compound	case	functional	remark	result
Al-terminated θ-CuAl2(100) with a flat, clean surface	(Al) subsurface layer 1.09 Å below the top layer as cut, p(1×1) cell	DFT (r2SCAN)	not checked against measurements; the bare face reconstructs in a wider cell	interband reflection probability of electrons 0.17
H$_3$PO$_4$ attack on a Hf(OH)$_3$-OHf(OH)$_3$ cluster representing HfO$_2$ with Hf–O bond rupture in aqueous medium	microsolvated by 3 extra waters, 1 mol/L etchant, metal binds the entering ligand first	PBE0-D3(BJ)/SMD//B3LYP-D4	this method missed its lab check; a lower path may exist; the metal has fewer neighbors than in many solids, so may react far more easily than its film; the metal may hold too few waters; ωB97M-V's barriers on metals are below measured ones; forms with a further bridge, which can be much lower, were left out	activation free energy at 25 °C (largest rise from the reactants or any earlier minimum, on or off the pathway) 47.3 kJ mol⁻¹; log10 of the Eyring rate constant per bond (s⁻¹) at 25 °C and 1 M etchant 4.5